Computed values

With r2SCAN+U, we obtain for uranium tungsten oxide (UWO6) (space group P-1, No. 2) (treated as non-magnetic) a density of 6.92 g/cm^3.
With r2SCAN, we obtain for hafnium oxide (Hf2O) (space group P-3m1, No. 164) a r2SCAN square-wire resistivity ρ (w = 8 nm, T = 300 K) of 25.6 micro-ohm cm.